DFT results

Ga3NO3 (R-3m, No. 166) by GGA-PBE → lattice constant a 5.921 Å, lattice constant c 14.76 Å, density 6.028 g/cm³, mean distance to the nearest neighbour 1.942 Å
ZnInAlO4 (Imma, No. 74), -4.5% [010] uniaxial strain, lateral dimensions fixed by r²SCAN → mean distance to the nearest neighbour 1.946 Å, shortest distance from O to its first shell of neighbours 1.885 Å, longest distance from O to its first shell of neighbours 2.139 Å
In2Ge2O5 (P-3m1) by r2SCAN+rVV10+SOC → calculated smallest direct gap 0.601 eV
WNb2VO8 (Pm, No. 6), +1.5% strain applied along the [100] axis by GGA-PBEsol → longest distance from O to its first shell of neighbours 2.070 Å, mean transverse strain -0.616 %
Mn2PBr (R-3m) by GGA-PBE → hole mass (harmonic mean over directions) 0.649 m_e, largest spin moment on one atom 3.764 μB
ScVCd (I4mm, No. 107) by GGA-PBEsol → energy of formation 0.13 eV/atom
MgZn2S3 (P3m1) by GGA-PBEsol → calculated smallest direct gap 2.258 eV
NaAgO (I4/mmm, No. 139) by GGA-PBEsol → density 4.800 g/cm³, mean distance to the nearest neighbour 2.141 Å, lattice constant a 9.362 Å, lattice constant c 4.637 Å, mean distance from the Na site to its 4 nearest neighbours 2.343 Å; vs experiment: a = 9.52, c = 4.617 Å
hafnium zirconate (P2_1, No. 4), under biaxial strain of -1.5% in the (010) plane by GGA-PBEsol → volume 10.8 Å³/atom
YScIn2O6 (P-3m1, No. 164) by GGA-PBEsol → volume 13.4 Å³/atom
InAl2Sb3 (P3m1, No. 156) by GGA-PBEsol → bulk modulus 50 GPa
Ti3AlB (Pm-3m), -1.2% uniaxial strain along [110] by SevenNet-0 (machine-learned potential) → energy relative to the unstrained cell 0.643 meV/atom, uniaxial stress, positive in tension -1.150 GPa
RuCo2NiSi8 (Cm, No. 8), 12 GPa by optB88-vdW → volume 12.8 Å³/atom
GeSi9 (Cm, No. 8), -2% strain applied along the [010] axis by LAK → mean electron mass 0.28 m_e
FeCo2NiB4 (Pm, No. 6) by PET-OMat-S (machine-learned potential) → shear modulus (Hill average) 128.4 GPa, Young's modulus (Hill average) 334.6 GPa
ScGaSi2O7 (C2, No. 5) by GGA-PBE → density 3.820 g/cm³, mean distance to the nearest neighbour 1.713 Å, lattice constant a 6.409 Å, lattice constant b 8.384 Å, lattice constant c 4.687 Å, β of the conventional cell 102.5 °
ScVCl6 (P-31m) by vdW-DF-cx → volume 24.8 Å³/atom
KLaZrTiO6 (I-4) by LAK → calculated smallest direct gap 3.262 eV
ZrMoSiGe (Pmm2, No. 25), cell parameters taken from ZrTiSiGe by GGA-PBEsol → density of states within about 0.2 eV of the Fermi level 0.888 states/eV per atom
ScInN2 (R-3m, No. 166), under biaxial strain of +1% in the (0001) plane by PET-OMAD-S (machine-learned potential) → energy relative to the unstrained cell 2.982 meV/atom, mean in-plane stress, positive in tension 3.976 GPa
chalcopyrite silver indium disulfide, under biaxial strain of -1% in the (110) plane by r²SCAN → hole mass (harmonic mean over directions) 0.363 m_e, energy relative to the unstrained cell 1.233 meV/atom, mean in-plane stress, positive in tension -0.800 GPa
ZnHgTe2 (P4/mmm, No. 123) by GGA-PBEsol → energy of formation -0.09 eV/atom
MnFePd6 (Fm-3m, No. 225), under biaxial strain of +3% in the (001) plane by r²SCAN → density of states within about 0.2 eV of the Fermi level 0.646 states/eV per atom, largest spin moment on one atom 4.125 μB
Zn2SeS (P6_3mc, No. 186), P3m1-ordered, unlike-pair fraction 50% by PBE+D4 (remark: doubtful: it includes the strain energy of another functional's geometry) → energy relative to the P3m1 order with 25% unlike pairs 0.362 meV/atom